Simulation summary

DFT (PBEsol) predicts that CaF2 (Fm-3m) (at 16 GPa) has a bulk modulus B_0 of 155 GPa. Experiment gives CaF2 (Fm-3m) at ambient pressure a bulk modulus of 82.71 GPa (single crystal).
DFT (r2SCAN) gives N2NbTi (P-3m1, no. 164) a bulk modulus B_0 of 311 GPa.
DFT (PBEsol) gives rock-salt barium monotelluride (ε_[110] = +0.75%, uniaxial) a bulk modulus B_0 of 32 GPa. As measured, unstrained BaTe (NaCl type, Fm-3m) has a bulk modulus of 30.5 GPa (mean cation polyhedral modulus, equals crystal's by symmetry).
DFT (r2SCAN) predicts that gold has a bulk modulus B_0 of 154 GPa. Measurements on it find a bulk modulus of 172 GPa (298 K, adiabatic, polycrystalline average).
PET-OMAD-S (machine-learned potential) predicts that Ba3MgS4 (Pm-3m) has a bulk modulus B_0 of 48 GPa.
DFT (PBEsol) predicts that silver monochloride (P6_3mc, no. 186) has a bulk modulus B_0 of 39 GPa. When AgCl (rock salt, Fm-3m) is measured, the bulk modulus is 44.19 GPa (single crystal, 293 K, adiabatic, ultrasonic pulse).
DFT (LDA) gives Br4Na3Rb (Pm-3m, no. 221) a bulk modulus B_0 of 23 GPa.
rev-vdW-DF2 gives hexagonal graphite (carbon) (biaxial ε_∥ = -0.5%, (0001) plane) a bulk modulus B_0 of 168 GPa. Measurements on unstrained C (graphite, P63/mmc) find a bulk modulus of 36 GPa.